With PBEsol, we obtain for the band of the Si-C stretch of CH3 bonded to Si (one mode per cell) at the reacting site after the step O-H* + HfCl4 → O-HfCl3* + HCl on α-cristobalite SiO₂(101) with 2.4 trimethylsilyl-capped oxygen atoms and 2.4 OH groups per nm² (slab model with a cell area of 1.6 nm²) (remark: not checked against measurements; one of several forms of this termination; the product may have lower forms; less sure, as it couples to atoms that were held) an infrared intensity per cell for polarization perpendicular to the surface of 0.1 km/mol.
Calculations on the band of the wag of GeH2 bonded to C and Si (mixed with the rock of CH3 bonded to Ge; one mode per cell) at the reacting site after the step GeH3CH3(g) → GeH2CH3* + H* (at the two atoms of one dimer (bare Si and bare Si)) on clean, 2×1-reconstructed (001) face of silicon (slab model with a cell area of 2.4 nm²) with rev-vdW-DF2 (remark: not checked against measurements; the product may have lower forms) yield an infrared intensity per cell for polarization perpendicular to the surface of 21 km/mol.
With rev-vdW-DF2, we obtain for the band of the symmetric N-H stretch of hydrogen-bonded NH2 bonded to Si (one mode per cell) at the reacting site after the step N-H* + Hf(MeCp)2Me(OMe) → N-Hf(MeCp)2(OMe)* + CH4 on β-Si₃N₄(0001) covered with NH₂ (6.0 nm⁻²) and NH (6.0 nm⁻²) (slab model with a cell area of 1.5 nm²) (remark: not checked against measurements; the product may have lower forms) an infrared intensity per cell for polarization perpendicular to the surface of 0.2 km/mol.